Calculated properties

1L-WSe2 on 2L-MoSe2 (AbA CaC AbA stacking), sites labeled bottom to top, uppercase for anions and lowercase for cations, strained to the same lattice parameter by rev-vdW-DF2 (remark: not checked against measurements) → distance between neighboring atomic planes at the interface of layers 1 and 2 from the bottom 3.156 angstrom, distance between neighboring atomic planes at the interface of layers 2 and 3 from the bottom 3.174 angstrom
4-layer stack of BN in Ab Ca Ab Bc stacking, stacking listed bottom to top, anions in uppercase by rev-vdW-DF2 (remark: not checked against measurements) → distance between neighboring atomic planes at the interface of layers 1 and 2 from the bottom 3.270 angstrom, distance between neighboring atomic planes at the interface of layers 2 and 3 from the bottom 3.259 angstrom, distance between neighboring atomic planes at the interface of layers 3 and 4 from the bottom 3.272 angstrom
5-layer stack of WSe2 in AbA BaB AcA CaC AcA stacking, stacking listed bottom to top, anions in uppercase by r2SCAN+rVV10 → distance between neighboring atomic planes at the interface of layers 1 and 2 from the bottom 3.268 angstrom, distance between neighboring atomic planes at the interface of layers 2 and 3 from the bottom 3.275 angstrom, distance between neighboring atomic planes at the interface of layers 3 and 4 from the bottom 3.261 angstrom, distance between neighboring atomic planes at the interface of layers 4 and 5 from the bottom 3.268 angstrom
multilayer MoS2 (layers: 5, stacking: AbA CaC AcA CaC AbA), stacking listed bottom to top, anions in uppercase by LDA (remark: not checked against measurements) → distance between neighboring atomic planes at the interface of layers 1 and 2 from the bottom 2.896 angstrom, distance between neighboring atomic planes at the interface of layers 2 and 3 from the bottom 2.929 angstrom, distance between neighboring atomic planes at the interface of layers 3 and 4 from the bottom 2.929 angstrom, distance between neighboring atomic planes at the interface of layers 4 and 5 from the bottom 2.896 angstrom
a stack of MoS2, WS2 and MoS2 (bottom to top) in AbA CaC AbA stacking, sites lettered from the bottom, anions in capitals, strained to a common lattice by r2SCAN+rVV10 (remark: not checked against measurements) → distance between neighboring atomic planes at the interface of layers 1 and 2 from the bottom 3.113 angstrom, distance between neighboring atomic planes at the interface of layers 2 and 3 from the bottom 3.113 angstrom
3-layer WS2 with AbA BaB AbA stacking, stacking listed bottom to top, anions in uppercase by rev-vdW-DF2 (remark: not checked against measurements) → distance between neighboring atomic planes at the interface of layers 1 and 2 from the bottom 3.056 angstrom, distance between neighboring atomic planes at the interface of layers 2 and 3 from the bottom 3.056 angstrom
4-monolayer MoSe2 film in the AbA/BcB/CaC/AbA configuration, stacking listed bottom to top, anions in uppercase by optB86b-vdW (remark: not checked against measurements) → distance between neighboring atomic planes at the interface of layers 1 and 2 from the bottom 3.167 angstrom, distance between neighboring atomic planes at the interface of layers 2 and 3 from the bottom 3.167 angstrom, distance between neighboring atomic planes at the interface of layers 3 and 4 from the bottom 3.167 angstrom